Ba6Y2Al4O15 (space group C2)
functional: r2SCAN
net magnetic moment: 0.0 μB/atom

Pd<sub>5</sub>CoGe<sub>3</sub> (space group Pmm2, No. 25)
functional: r2SCAN
formation energy: -0.4 eV/atom

AuV<sub>2</sub>Ge (space group I-4m2, No. 119)
functional: r2SCAN
largest atomic moment: 2.04 μB
magnetisation: 0.07 T
size of the spin polarisation at Fermi level: 30 %

NiCuYS<sub>4</sub> (space group P4<sub>1</sub>22, No. 91)
functional: r2SCAN+rVV10
formation energy: -1.0 eV/atom

Mo4O3(PO4)2 (space group P-1)
functional: r2SCAN+U
volume: 12 Å³/atom

Cr2GeC MAX phase (space group P63/mmc), (0001) surface
functional: PBEsol
work function: 5.0 eV

Na2W4O13 (space group P-1)
functional: r2SCAN
formation energy: -2.3 eV/atom

Co<sub>2</sub>KGe<sub>2</sub> (001) surface (space group I4/mmm, No. 139)
functional: r2SCAN
work function: 1.3 eV